First-principles data

crystal & space group & system & theory & remark & density of electronic states g(E) within roughly 0.4 eV on either side of the Fermi level [states/eV per atom] & near-E$_{F}$ spin polarization [%] & total spin magnetic moment of the cell [Bohr magnetons] & maximum spin magnetic moment on a single atom [Bohr magnetons] \\
\hline
VPd$_{4}$Cu$_{3}$ & Pmma, no. 51 & Nb substituting for vanadium (Nb$_\text{V}$), 1 of 4 replaced & DFT-PBEsol & doubtful & 0.710 & 4.63 & 0.628 & 0.670 \\